O interstitial in amorphous In-Ga-Zn-O (In:Ga:Zn = 1:3:6), where at net charge 0 the defect is a peroxide dumbbell, its two O ends bound to Zn at 1.92/1.95/2.24 Å and 1.98/2.10 Å respectively by HSE (remark: a learned potential made the glass; not checked against measurements, and a related check on crystals missed; a single hole may be bound too weakly; one site in one model; includes a lasting rearrangement of the glass) -> effective correlation energy U_eff 0.15 eV
beta-Ga2O3 in C2/m, Fe on Ga's site next to Li on Ga's site, charge -1, spin 2, on the Ga site with 4 O at a mean 1.84 Å and the Ga site with 6 O at a mean 2.00 Å, about C1 symmetry, nucleus: Fe with 6 O at 1.70 to 2.12 Å, part of the defect and with the most spin by DD-PBE0 on HSE06 geometries (remark: transition-metal guests' couplings missed their lab check; the orbital term is left out, and may be large) -> A_iso(⁵⁷Fe) -20.1 MHz, anisotropic ⁵⁷Fe hyperfine coupling constant b (A∥ = a + 2b) -4.21 MHz
ordered Hf0.5Zr0.5O2 in Pc, pair made of Al substituting for Zr and Ti substituting for Hf, alloy with ordered site occupancies, energetically preferred defect structure taken separately for each charge by r²SCAN (remark: the supercell may bias an open shell's anisotropy; not checked against measurements) -> lowest principal elastic dipole moment at charge -2 and EF = Ev (positive sign: defect expands the lattice) -7.6 eV, middle of the three eigenvalues of the elastic dipole P, charge state q = -2, Fermi level pinned at the VBM, P > 0 for expansion -0.8 eV, largest principal value of the elastic dipole tensor in charge state -2 with the Fermi level at the VBM (positive for lattice expansion) 4.7 eV
ligand-exchange pathway from ReCl5 + Al(CH3)3 to Re(CH3)Cl4 + Al(CH3)2Cl in the gas phase by PW6B95-D3(BJ)//ωB97X-D3(BJ) (remark: not checked against measurements; strong spin-orbit coupling is left out) -> enthalpy of reaction at 298 K -109.9 kJ/mol
polar orthorhombic hafnium oxide in Pca2_1, pair made of Sr substituting for Hf and interstitial H, charge -3, C1 symmetry, local vibrational mode: the 2nd highest of 3 by r²SCAN -> harm. freq. 1291 1/cm, harmonic frequency with the defect's H replaced by D 935 1/cm
zircon-type ZrSiO4, missing Zr atom, μ_tot(q = -3) = 1 μB, μ_tot(q = -4) = 0 μB by DD-r²SCAN (remark: one charge is never the lowest (negative U)) -> (3−/4−) charge transition level above the VBM 2.60 eV, (3−/4−) charge transition level below the CBM 5.08 eV
single Zn atom adsorbed at the B step edge (triangular microfacet) of Ti(0001) by GGA-PBEsol (remark: the same calculation in r2SCAN+rVV10 missed its lab check on barriers) -> hopping activation energy on the upper side of the step, on the terrace 0.128 eV, Ed for hopping along the lower side of the step edge 0.214 eV, energy barrier for an adatom at the upper step edge to descend by exchange with a step-edge atom 0.300 eV, Ehrlich–Schwoebel barrier for exchange (step-descent saddle energy minus terrace saddle energy) 0.210 eV
cubic RuTi in Pm-3m, vacancy-mediated Ta diffusion, substituting for Ti, as a complex with a vacant Ti site by r²SCAN -> Bader charge of Ta in the lowest-energy configuration 1.21 e, μ(Ta) in the lowest-energy state 0 μB, ΔV_rel (ground state) -3.7 Å3, closest Ta-Ru contact in the lowest-energy structure 2.62 Å, closest Ta-Ti contact in the lowest-energy structure 3.08 Å